Calculations on the (110) surface of FeAsSe (P21/c) (11.8 Å film) with DFT (PBEsol) (remark: doubtful) yield an ionization potential of 4.85 eV.

With DFT-LDA, we obtain for a (1 1 0) slab of Mn2ZnGa (Fm-3m, cubic) (8.3 Å film) a net magnetization of 1.63 μB/atom.

With DFT (PBEsol), we obtain for Mg3BeC2 (Pn-3m, cubic) a CBM effective mass of 0.26 m₀.

Calculations on OsRuRh8 (P2/m, monoclinic) with r²SCAN+rVV10+SOC yield a volume of 13.6 Å^3/atom.

With SCAN+rVV10, we obtain for a nickel dopant on a magnesium site in post-perovskite MgSiO3 (1 in 10) a M_tot per cell of 2 μB and a maximum spin magnetic moment on a single atom of 1.644 μB.

Calculations on P substituting for Se (site 3 of 5) in NbW3Se5Te3 (P3m1) (1 in 15) with hybrid DFT (HSE06) (remark: doubtful: it includes the strain energy of another functional's geometry) yield a ΔE_sub of 1.35 eV.

Calculations on a hafnium dopant on a zirconium site in Zr2FeAl3 (R-3m, rhombohedral) (1 in 8) with DFT (r2SCAN) yield a density of electronic states g(E) within roughly 0.4 eV on either side of the Fermi level of 0.705 states/eV per atom, a spin polarization around the Fermi energy of 6.62 %, a M_tot per cell of 6.669 μB and a maximum spin magnetic moment on a single atom of 2.632 μB.

With HSEsol, we obtain for a tin dopant on an indium site in Ti2InN (R-3m, rhombohedral) (1 in 7) a density of electronic states g(E) within roughly 0.4 eV on either side of the Fermi level of 0.372 states/eV per atom.